Computed values

Compound  Space group  Case  Method  Remark  Result
reaction (Cp)* → cyclo[CCHCHCHCH]* + H* on Al/Ni-terminated NiAl(110) precovered with 12.8 Al per nm²  -  cell cross-section 0.94 nm^2  optB88-vdW//rev-vdW-DF2  not checked against measurements; the surface itself rearranges  ΔE_rxn (species adsorbed separately) 0.48 eV
Mo(PhMe)2/N₂H₄ thermal ALD process for Mo on Mo(110)  -  doses: 10 Pa for 2 s then 100 Pa for 10 s, with 5 s purges  a mean-field microkinetic model on rev-vdW-DF2 (worse than guessing on published processes)  this model missed its lab check; the model has no sink for the precursor's carbon, so any that stays limits growth; saturation is unsure, as dense layers rebuild the surface; no growth of Mo, with solid MoN favoured; that may be false, as this functional puts deposition too far uphill  net number of Mo atoms deposited per unit area per cycle at 200 °C 0.00 atoms/nm²
amorphous InGaO_x (In/Ga = 3/1)  -  O atom (bonded to 3 In and 1 Ga; 2.77 Å from the defect) at interstitial H (charge -1; as H on metal; nearest metals Ga at 1.5 Å, Ga at 3.0 Å, In at 3.0 Å, Ga at 3.1 Å and Ga at 3.2 Å)  LAK on r2SCAN geometries  such values missed their lab check; a learned potential made the glass; usually not the lowest form at this charge  ¹⁷O quadrupolar coupling constant C_Q 3.23 MHz
reactant complex of the gas-phase reaction Si(CH3)3(NHSi(CH3)3) + SiF(OH)(OSiH3)2 → Si(CH3)3(OSiF(OSiH3)2) + Si(CH3)3(NH2)  -  singlet; second reactant: a molecular model of a silanol beside a fluoride; surface modeled: silica  PBE0-D3(BJ)//ωB97X-D3(BJ)  not checked against measurements  H_rel (298 K, separated reactants as zero) -47.3 kJ/mol
IrAl (CsCl prototype), Σ3 (111)[11̄0] symmetric tilt grain boundary, Mn on Al site  -  0.62 nm² per solute atom  DFT (PBEsol)  not checked against measurements; the fracture surfaces are metastable  Δ(2γ_int) per solute atom in the Rice-Wang model, solute at its most stable site on either fracture surface (negative = embrittling) -0.04 eV
CH₃C(CH₃)NH₂* → CH₃C(CH₃)NH* + H* on Rh(111)  -  -  rev-vdW-DF2  -  length of the breaking N-H bond in the transition state 1.43 angstrom; abs(ν_imag) at the TS, rigid slab 1156 1/cm; Q_ads^TS (Bader, net) -0.11 e; zero-point vibrational energy correction to the forward reaction barrier -0.20 eV
Y + Re system (two neutral atoms in free space)  -  most stable electronic state found within the spin-unrestricted approach  scalar-relativistic Hartree-Fock  unlike r2SCAN's  twice the total spin projection (2S_z) at 1.6 Å 2; twice the total spin projection (2S_z) at 2 Å 4; twice the total spin projection (2S_z) at 2.2 Å 4
low quartz (silica)  -  complex formed by O-site C and O-site N, charge 0, spin 1/2, about C1 symmetry, nucleus: Si with 3 O at 1.62 to 1.64 Å and 1 C at 1.86 Å, 1.86 Å from the atom with the most spin  DD-PBE0 on HSE06 geometries  -  integrated spin magnetization in the atom's Voronoi volume 0.019 electrons
gas-phase reaction Rh(C5Me5)(chd) → Rh(chd) + C5Me5  -  chd: 1,3-cyclohexadiene  ωB97M-V//PBE0-D3(BJ)  not checked against measurements; unsure, as CCSD(T) disagrees; a structure keeps a stray imaginary mode  BDE_298 427.3 kJ/mol; reaction Gibbs free energy at 298 K and 1 bar 357 kJ/mol; reaction Gibbs free energy at 500 K and 1 bar 310 kJ/mol; reaction Gibbs free energy at 700 K and 1 bar 264 kJ/mol
zinc-blende aluminum arsenide  -  complex formed by As-site C and As-site O, lowest-energy configuration for each charge state  hybrid DFT (HSE06)  the pair may not be bound; not checked against measurements  (0/2-) charge transition level above the VBM 1.81 eV; pressure coefficient of the energy separation from the VBM up to the (0/-2) level -13 meV/GPa; pressure coefficient of EC − ε(0/-2) -8 meV/GPa
isolated Fe atom on free-standing monolayer h-BN with a four-atom hole (one N and its 3 neighbours) passivated by one H on each of its 6 rim atoms  -  -  rev-vdW-DF2 on r2SCAN+rVV10 geometries  the same calculation in r2SCAN+rVV10 missed its lab check  maximum binding energy over all sites, relative to the free atom (positive = bound) 0.43 eV; transition-state energy for penetration relative to the free atom 0.25 eV; most favourable site energy, adatom on the perfect sheet taken as zero -0.14 eV; saddle-point energy for permeation through the sheet, relative to an adatom on the pristine sheet 0.54 eV
gas-phase reaction CoCp2 + HF → CoCpF + CpH  -  -  r2SCAN-D4//PBE0-D3(BJ)  not checked against measurements; a ground state's spin is unsure  reaction enthalpy at 298 K 93.0 kJ/mol
D022 TaPd3  I4/mmm  r2SCAN structure  LAK  -  ρ₀λ product along a (constant mean free path approximation) 13.7 ×10⁻¹⁶ Ω m²; ρ₀λ product along c (constant mean free path approximation) 18.1 ×10⁻¹⁶ Ω m²; constant-mean-free-path ρλ (harmonic mean over the three principal axes) 14.9 ×10⁻¹⁶ Ω m²
B-substituted diamond (Fd-3m, B/(B+C) = 1.56%, B content 2.8×10²¹ cm⁻³)  -  periodically doped with neutral impurities, r2SCAN cell parameters from before doping, excluding SOC  HSE06 on r2SCAN geometries  this method missed its lab check  m*h,opt 0.516 m_0; bare free-carrier plasmon energy 2.72 eV
bare Ru(0001) surface  -  (1,3-cyclohexadiene)(p-cymene)ruthenium adsorbed on a full inhibitor layer of acetylacetone (enol) (bound by Hacac → C5H7O2* + ½ H2; 2.5 per nm²), less one molecule per cell,, 1.57 nm² surface unit cell, gas-phase pressure of 10 Pa  transition-state theory on optB88-vdW//r2SCAN+rVV10  not checked against measurements; with estimated vibrations  log10 θeq of the intact molecule at 250 °C, neglecting reactions -4.5
reaction AlH3(N(CH3)3)* → AlH3* + N(CH3)3* on Al-terminated θ-CuAl2(001) precovered with 1.1 acac per nm²  -  1.83 nm² cell, acac: acetylacetonate  rev-vdW-DF2  this method missed its lab check on clean surfaces' barriers; only an estimate, as no saddle converged; the clean surface's cell may differ in width  coverage-induced shift of the transition-state energy from its clean-surface value, both relative to the gas phase 0.27 eV
gaseous WSCl⁻  -  triplet, anion of: chlorosulfidotungsten  ωB97M-V//ωB97X-D3(BJ)  the singlet is spin-contaminated, so the true gap is probably about twice this; a ground state's spin is unsure  triplet-to-singlet electronic energy change 0.37 eV
interstitial W inside the layer in free-standing monolayer 2H-WSe2  -  -  rev-vdW-DF2  -  thermodynamically stable charge state with the Fermi level at mid-gap 0.00 e
the gas-phase reaction Mg(OEt)2 + NH3 → Mg(NH2)(OEt) + EtOH  -  -  CCSD(T)//PBE0-D3(BJ)  not checked against measurements; the saddle lies below the separated products; the reactants first form a complex; the barrier from the reactants' complex may be much higher  apparent enthalpy barrier of the single step at 298 K, relative to infinitely separated reactants -34.1 kJ/mol
surface reaction CuI* + H* = Cu* + HI* on the (111) facet of Cu  -  -  RPBE//rev-vdW-DF2  this method puts whole depositions too far uphill  ΔE_rxn (species adsorbed separately) 1.48 eV
reaction ReOCl₃(g) + e⁻ → ReCl₃⁺(g) + O⁻(g) + e⁻  -  -  CCSD(T)//ωB97X-D3(BJ)  not checked against measurements; some of this molecule's thresholds have a large triples correction  thermochemical threshold Eth(0 K) 13.20 eV
amorphous 2:1:2 indium-gallium-zinc oxide  -  O atom (bonded to 1 In, 1 Ga and 1 Zn; 3.04 Å from the defect) at an O vacancy holding one H (charge +1; as H on metal; the missing O was bonded to 2 In, 1 Ga and 1 Zn; nearest metals Zn at 1.9 Å, In at 2.2 Å, Ga at 2.4 Å, In at 2.6 Å and Zn at 3.1 Å)  LAK on r2SCAN geometries  such values missed their lab check; a learned potential made the glass; the sign means little, as η is near 1  ¹⁷O quadrupolar coupling constant C_Q 3.92 MHz
w-aluminum nitride  -  Al-site B, total magnetic moment 1 μB for q = +1 and 0 μB for q = 0  HISS  such values missed their lab check  vertical luminescence energy for conduction-band electron capture, initial defect charge +1 3.97 eV; E_abs for hole photoemission to the valence band from q = +1 (vertical) 2.64 eV
EtOH adsorbed on bare bixbyite Y2O3(111)  -  coverage 0.52 per nm², intact  rev-vdW-DF2//r2SCAN+rVV10  at best metastable, as a reacted form is lower in r2SCAN+rVV10  E_ads (negative for stable adsorption) -1.20 eV
monoclinic ZrO2  P21/c  interstitial W  hybrid DFT (HSE06)  a lower state may be missing; a further charge may be stable; this method missed its lab check  highest stable charge state 6 e; lowest stable charge state q 0.00 e
gas-phase dissociation GeH2(OMe2) → GeH(OMe2) + H  -  -  B2GP-PLYP-D3(BJ)//ωB97X-D3(BJ)  not checked against measurements  bond cleavage energy at 0 K 2.93 eV
an isolated pair of neutral Mo and Cs atoms  -  lowest electronic state found  scalar-relativistic r2SCAN  -  energy difference ΔE between the second-lowest and lowest electronic configurations found at a separation of 2 Å 0.19 eV; energy difference ΔE between the second-lowest and lowest electronic configurations found at a separation of 2.2 Å 0.27 eV; energy difference ΔE between the second-lowest and lowest electronic configurations found at a separation of 2.4 Å 0.28 eV; energy difference ΔE between the second-lowest and lowest electronic configurations found at a separation of 2.6 Å 0.42 eV; energy difference ΔE between the second-lowest and lowest electronic configurations found at a separation of 2.8 Å 0.66 eV; energy difference ΔE between the second-lowest and lowest electronic configurations found at a separation of 3 Å 0.63 eV
Si₅₂N₅₆H₁₆ supercell representing Si-rich amorphous SiN:H with 13 at% H  -  reaction Si-H + HF → Si-F + H2 of one molecule with one Si-H bond, scissile bond 1.49 Å, one site picked for low product energy, Si reaction center bound to 1 H and 3 N, departing H bound to 1 Si  PBE0-D3(BJ) on r2SCAN+rVV10 geometries  not checked against measurements; the glass is a bond-switching model  E(pre-reaction complex) − E(empty glass) − E(free molecule) -0.15 eV
the gas-phase dissociative ionization e⁻ + AlMe2(SiMe3) → AlMe2⁺ + SiMe3 + 2 e⁻  -  -  PBE0-D3(BJ)//ωB97X-D3(BJ)  not checked against measurements  thermochemical threshold Eth(0 K) 9.02 eV
gas-phase reaction SnH3(SMe) → SnH2 + MeSH  -  -  PBE0-D3(BJ)  not checked against measurements  reaction enthalpy at 298 K 133.6 kJ/mol; reaction entropy change at 298 K, 1 bar 146 J/(mol K)
gaseous TiHCl3⁻  -  doublet, anion of: trichlorohydridotitanium  ωB97X-D3(BJ)  -  minimum Hirshfeld spin population on any Cl atom 0.01; highest Cl Hirshfeld spin population 0.03
reaction [AlH(CH3)2]3(g) + RuO4(g) → RuAl(s) + 2 Al(CH3)3(g) + 5/4 O2(g) + 3/2 H2O(g)  -  -  optB88-vdW//rev-vdW-DF2  this method missed its lab check, putting depositions too far uphill  electronic energy of reaction 0.08 eV; free energy change of the reaction at 200 °C, 1 bar of each gas -1.82 eV; free energy change of the reaction at 300 °C, 1 bar of each gas -2.24 eV; free energy change of the reaction at 400 °C, 1 bar of each gas -2.65 eV